First-principles data

At the r2SCAN level, C on the N site in GaAl7N8 in Cm (an ordered alloy, on the 2a site with 3 Al + 1 Ga neighbours at a mean 1.91 Å) (remark: this charge state isn't settled) shows a distance from the C atom to its nearest neighbour, N (charge +5) of 1.21 Å, a displacement of the C atom from the lattice site (charge +5) of 1.88 Å, a distance from the C atom to its nearest neighbour, Al (charge +2) of 2.06 Å, a displacement of the C atom from the lattice site (charge +2) of 0.03 Å, a distance from the C atom to its nearest neighbour, Al (charge +1) of 1.96 Å and a displacement of the C atom from the lattice site (charge +1) of 0.05 Å.
At the r2SCAN level, C on N's site in InAl7N8 in Cm (an ordered alloy, on the 2a site with 4 Al neighbours at a mean 1.92 Å) (remark: this charge state isn't settled) shows a distance from the C atom to its nearest neighbour, N (charge +4) of 1.27 Å, a displacement of the C atom from the lattice site (charge +4) of 0.16 Å, a distance from the C atom to its nearest neighbour, Al (charge +1) of 2.00 Å, a displacement of the C atom from the lattice site (charge +1) of 0.08 Å, a distance from the C atom to its nearest neighbour, Al (charge 0) of 1.97 Å and a displacement of the C atom from the lattice site (charge 0) of 0.07 Å.
At the r2SCAN level, interstitial C in α-Si3N4 in P31c shows a distance from the C atom to its nearest neighbour, N (charge +4) of 1.32 Å, a distance from the C atom to its nearest neighbour, N (charge +2) of 1.28 Å, a distance from the C atom to its nearest neighbour, N (charge +1) of 1.23 Å, a distance from the C atom to its nearest neighbour, N (charge 0) of 1.28 Å and a distance from the C atom to its nearest neighbour, N (charge -2) of 1.55 Å.
At the r2SCAN level, an interstitial C atom in w-InN shows a distance from the C atom to its nearest neighbour, N (charge +4) of 1.23 Å.
At the DD-RSH-CAM level, C on the N site in anosovite-type Ta3N5 (on the 4c site with 4 Ta neighbours at a mean 2.14 Å) shows a distance from the C atom to its nearest neighbour, N (charge +5) of 1.34 Å and a displacement of the C atom from the lattice site (charge +5) of 2.22 Å.